Calculated properties

According to r²SCAN+U, VHfO<sub>3</sub> [#62] has a density ρ of 8.28 g cm⁻³ and an energy relative to the most stable decomposition products of 115 meV atom⁻¹.